Calculated properties

r²SCAN+rVV10 predicts that the (110) facet of Rb₄P₂₁I (Cmcm) (half a layer of P termination above I, from the bulk band edges) has an electron affinity χ of 3.51 eV.
DFT-r2SCAN gives the (001) surface of YScN2 (P4/mmm) (ending in YN over ScN, from the bulk band edges) an electron affinity χ of 2.25 eV.
DFT-HSE06 gives the (100) surface of Ba5P4 (Cmce) (ending in P over 2 Ba, from the bulk band edges) an electron affinity χ of 2.80 eV.
r²SCAN+rVV10 gives the (011) facet of GaNaBr₄ (Pnma) (Br termination above Br and Br, from the bulk band edges) an electron affinity χ of 3.30 eV.
DFT-HSE06 gives the (201) facet of MoVO₅ (P4/n) (O termination above O (out of VO₂), VO (out of VO₂) and O, from the bulk band edges) an electron affinity χ of 4.81 eV.
As measured, ZnS (phase not stated) has an electron affinity of 3.9 eV (300 K). DFT-HSE06 predicts that the (11-20) surface of ZnS (P3m1) (ending in ZnS over ZnS, from the bulk band edges) has an electron affinity χ of 3.36 eV.
DFT-HSE06 gives the (100) facet of NaRbO (P4/nmm) (NaRbO termination above NaRbO, from the bulk band edges) an electron affinity χ of -0.43 eV.
DFT-HSE06 gives the (110) facet of MoY₃O₇ (C222₁) (half a layer of O termination above 2 O, 2 Y, 2 Y, 2 O, 2 O and 3 O, from the bulk band edges) an electron affinity χ of 4.06 eV.
DFT-HSE06 gives the (100) facet of TiPrNaO₄ (P4/nmm) (TiPrNaO4 termination above TiPrNaO4, from the bulk band edges) (remark: 4f levels left out) an electron affinity χ of 1.55 eV.
DFT-HSE06 gives the (010) facet of C₁₈H₁₄CuN₈ (P1̄) (N termination above C (out of CH), N, H, H, C, C, H (out of CH), C, C, CNH, H, C and C, from the bulk band edges) an electron affinity χ of 3.07 eV.
DFT-r2SCAN predicts that the (001) facet of CuBO₄H₄Cl (P4/n) (Cl termination above 4 H, from the bulk band edges) has an electron affinity χ of 5.41 eV.
r²SCAN+rVV10 predicts that the (110) facet of ordered Cd₀.₅Zn₀.₅Se (I4̄2d) (Se termination above CdZn, from the bulk band edges) has an electron affinity χ of 4.60 eV.